Simulation summary

The (110) surface of K2VBr6 (space group C2/m) (11.7 Å film) was studied in HSE06, where its ionization potential equals 7.09 eV.

Within r²SCAN, the V_Te× defect in a sheet of InGaSTe (36-atom cell, chemical potentials of the pure elements) is found to have a formation energy of 2.56 eV.

Within optB88-vdW, the Ta_W× defect in orthorhombic TaWS₄ (space group Pmmn) (24-atom cell, chemical potentials of the pure elements) is found to have a formation energy of -0.77 eV.

The Ga_Zn defect in trigonal LaAuZnAs₂ (space group P3m1) (site fraction 1/9) was studied in r²SCAN, where its density of states within about 0.4 eV of the Fermi level equals 0.143 states/eV per atom.

Within HSE06, a rhombohedral BaCu₂In(11-20) slab (space group R-3m) (9.0 Å thin film) (remark: doubtful: it includes the strain energy of another functional's geometry) is found to have a surface energy of 0.75 J/m².

The Pb_Bi defect (site 2 of 2) in rhombohedral SrBi₂HfO₆ (space group R3) (site fraction 1/6) was studied in PBEsol, where its net spin moment of the cell equals 1 μB and its largest spin moment on one atom equals 0.147 μB.

The V_Ti× defect (14-fold site) in tetragonal Ti₃PtO (space group I4/mcm) (40-atom cell, chemical potentials of the pure elements) was studied in BLYP (remark: doubtful: it includes the strain energy of another functional's geometry), where its formation energy equals 0.26 eV.

The (110) surface of HfTi3C2N2 (space group P4mm) (4.4 Å film) was studied in r²SCAN, where its work function equals 2.90 eV.

The V_Sn× defect in orthorhombic Pd₅CuSn₂ (space group Pbam) (32-atom cell, chemical potentials of the pure elements) was studied in r²SCAN, where its formation energy equals 2.08 eV.

Within r²SCAN, the V_Y× defect in a sheet of YHBrI (36 atoms per supercell) (remark: doubtful: differences from other cells or methods may come from unequal k-meshes, smearings or other settings) is found to have a largest spin moment on one atom of 0.483 μB.

an orthorhombic Ni₂GaGe₂(1 0 0) slab (space group Pmmn) (8.0 Å thin film) was studied in r²SCAN, where its calculated band gap equals 0.00 eV.

Within r²SCAN+rVV10, WMoNi2 (space group P4/mmm) is found to have a density of states within about 0.4 eV of the Fermi level of 0.912 states/eV per atom.

an orthorhombic Hf₃RhCo₂(1 0 0) slab (space group Cmmm) (4.5 Å thin film) was studied in r²SCAN, where its work function equals 3.85 eV.

Within r²SCAN, the Te_P defect (next to 4 Al) in rhombohedral In₂Al₅P₃As₄ (space group R3m) (site fraction 1/9) is found to have a lattice constant a of 4.067 Å, a lattice constant c of 69.59 Å, a mean distance from the doped site to its 4 nearest neighbours of 2.728 Å and a change in volume per atom of 1.640 %.

A neutral Ge vacancy (site 4 of 5) in Ge5Si11 (space group Cm) (32-atom cell, Ge-rich) was studied in PET-MAD-S 1.6 (machine-learned potential) (remark: doubtful: a label or description may not fit the structure that was computed), where its formation energy equals 3.38 eV.

hexagonal Ta₃W₃SiGe₂ (space group P-6) was studied in r²SCAN, where its formation energy equals -0.23 eV per atom.

a tetragonal CoAu₅(1 1 0) slab (space group P4/mmm) (8.1 Å thin film) was studied in HSE12s, where its calculated band gap equals 0.00 eV.

rhombohedral LaY₄Se₅ (space group R-3m) was studied in r²SCAN, where its volume equals 24.8 Å³ per atom.

Within WC, a hexagonal V₄AgGaC₂(11-20) slab (space group P-6m2) (5.8 Å thin film) is found to have a density of states within about 0.2 eV of the Fermi level of 0.782 states/eV per atom.

The H_O defect (next to 2 Zr) in monoclinic Pb₂ZrTiO₆ (space group Cm) (site fraction 1/18) was studied in optPBE-vdW (remark: doubtful), where its net spin moment of the cell equals 0.110 μB and its largest spin moment on one atom equals 0.178 μB.

The S_O defect (site 3 of 3) in monoclinic LiRuPb₂O₆ (space group P2₁/c) (site fraction 1/24) was studied in HISS, where its net spin moment of the cell equals 6.105 μB and its largest spin moment on one atom equals 1.706 μB.

The (101) surface of WPd5Cu4 (space group P4/mmm) (11.0 Å film) was studied in HISS (remark: doubtful: it includes the strain energy of another functional's geometry), where its surface energy equals 1.71 J/m².

Within HISS, the V_Ge× defect in hexagonal BaAuGe (space group P6₃/mmc) (24 atoms per supercell) is found to have a density of states within about 0.4 eV of the Fermi level of 0.519 states/eV per atom.

The As_Sn defect in orthorhombic Ba₅In₂Sn (space group Fmmm) (site fraction 1/4) was studied in BEEF-vdW, where its density of states within about 0.4 eV of the Fermi level equals 1.093 states/eV per atom.

Br substituting for Se in HgGa4As4Se (space group R3m) (1 in 4) was studied in HSE06, where its calculated widest gap near the Fermi level equals 0.854 eV and its calculated gap between filled and empty levels equals 0.000 eV.

monoclinic Ag₂AlGaTe₄ (space group Pc) was studied in PET-OMat-S (machine-learned potential), where its bulk modulus equals 37 GPa.

monoclinic SnGeO₃ (space group P2₁/c) was studied in r²SCAN+rVV10, where its calculated band gap equals 2.19 eV.

a monoclinic IrSbP(0 1 0) slab (space group P2₁/c) (9.3 Å thin film) was studied in SevenNet-0 (machine-learned potential), where its surface energy equals 0.67 J/m².

a cubic NbFeIrAl(1 1 0) slab (space group F-43m) (6.4 Å thin film) was studied in PBEsol (remark: doubtful), where its surface energy equals 2.28 J/m².

Within LDA, a (0001) film of Zr₃In (thickness ~10 Å, Sn replacing the outermost In atoms) is found to have a density of states within about 0.2 eV of the Fermi level of 1.284 states/eV per atom.

orthorhombic Na₂SnICl₃ (space group Amm2) was studied in PBEsol, where its formation energy equals -1.39 eV per atom.

Within HSE06, the V_Pt× defect (12-fold site) in tetragonal MgPt₅Ga (space group P4/mmm) (28-atom cell, chemical potentials of the pure elements) (remark: doubtful: it includes the strain energy of another functional's geometry) is found to have a formation energy of 0.98 eV.